DFT results

At the a collision-limit estimate on PBE0-D3(BJ) level, the gas-phase reaction Ni(CO)3(NMe3) → Ni(CO)2(NMe3) + CO (remark: not checked against measurements) shows a log10(k∞,max/s⁻¹) at 200 °C of 6.3, a log10(k∞,max/s⁻¹) at 300 °C of 8.5 and a log10(k∞,max/s⁻¹) at 400 °C of 10.1.
At the transition-state theory on r2SCAN+rVV10 level, bis(diethylamino)silane adsorbed on methylated amorphous SiO2 as a model for SiOCH, with 2.8 Si–CH3 nm⁻² and 1.4 OH nm⁻² (slab cell with a surface area of 1.45 nm²) (remark: not checked against measurements; one patch of a glass that a learned potential made; the slab may have a lower form) shows an Arrhenius activation energy of molecular desorption at 250 °C of 0.93 eV, a log10 of the prefactor of molecular desorption in s⁻¹ at 250 °C of 19.5, a common logarithm of k_des in s⁻¹ for the molecularly adsorbed species leaving intact at 150 °C of 8.4, a common logarithm of k_des in s⁻¹ for the molecularly adsorbed species leaving intact at 250 °C of 10.5, a common logarithm of k_des in s⁻¹ for the molecularly adsorbed species leaving intact at 350 °C of 12.0 and a common logarithm of k_des in s⁻¹ for the molecularly adsorbed species leaving intact at 450 °C of 13.0.
According to DD-PBE0 on HSE06 geometries, an osmium interstitial defect in c-silicon (charge +1, spin 1/2, about D2d symmetry, nucleus: Si with 4 Si at 2.33 to 2.39 Å and 1 Os at 2.46 Å, 2.46 Å from the atom with the most spin, mean of 4 alike) (remark: sensitive to the k-mesh; the isotropic part lacks core polarization) has a Si-29 contact hyperfine constant of -8.13 MHz and a ²⁹Si anisotropic hyperfine parameter b (with A∥ = a + 2b) of -9.72 MHz.
According to DFT (r2SCAN), vacancy-mediated chromium diffusion on the molybdenum sublattice in molybdenum (Mo) (Im-3m, no. 229) (path: the lowest for long-range travel) (remark: a rival form or path lies close; the same calculation in PBEsol missed its lab check) has a ΔP_min, lowest principal value of the transition-state elastic dipole tensor less the orientational average of the ground-state one (P > 0 for expansion) of -3.6 eV, a ΔP_2 (ΔP_1 ≤ ΔP_2 ≤ ΔP_3), principal values of the saddle-point elastic dipole minus the orientation-averaged ground-state dipole, positive = expansive of 3.1 eV and a max. principal value of the migration dipole tensor, transition state minus orientational average of the ground state (> 0 for expansion) of 3.7 eV.